DFT results

Crystal	Space group	Theory	Result
Y3Sc2AlN6	P3m1, no. 156	PET-OMat-S (machine-learned potential)	G_VRH 108.4 GPa; Young's modulus (Voigt–Reuss–Hill average) 269.3 GPa; C11 322.0 GPa; C12 119.0 GPa; C13 78.56 GPa; C33 371.2 GPa
CaAs2	P21/m, no. 11	r²SCAN	average volume per atom 23.1 Å3/atom